{"compound": "low-density a-InGaZnO₄ model with ρ = 5.24 g·cm⁻³", "system": "H atom (of a hydroxyl; nearest O at 0.975 and 1.90 Å; its O has Zn at 1.97 Å (which has 4 O), In at 2.22 Å (5 O), In at 2.46 Å (3 O)) at interstitial H (charge -1; as a hydroxyl; nearest metals Zn at 2.5 Å, In at 2.5 Å, In at 2.6 Å, Zn at 2.6 Å and In at 3.6 Å)", "method": "r²SCAN", "remark": "such values missed their lab check, which had only other elements; a learned potential made the glass; metals trap two of the electrons, and in HSE06 such forms are almost never as stable as charge +1; includes a lasting rearrangement of the glass", "²H NMR quadrupolar coupling parameter C_Q [MHz]": 0.265, "ηQ": 0.05}